Calculated properties

## monoclinic Hf$_{2}$SnGeSi$_{2}$N$_{8}$ (space group Pm)
DFT-PBEsol results
remark: doubtful: the cell and its end members may not have kept one structure
enthalpy of mixing ΔH$_{mix}$ from the Pm end members Sn$_{3}$GeSi$_{2}$N$_{8}$ and Hf$_{3}$GeSi$_{2}$N$_{8}$: 2.584 meV per atom

## monoclinic HfSn$_{2}$GeSi$_{2}$N$_{8}$ (space group Pm)
revPBE results
remark: doubtful: it includes the strain energy of another functional's geometry
enthalpy of mixing ΔH$_{mix}$ from the Pm end members Sn$_{3}$GeSi$_{2}$N$_{8}$ and Hf$_{3}$GeSi$_{2}$N$_{8}$: 3.752 meV per atom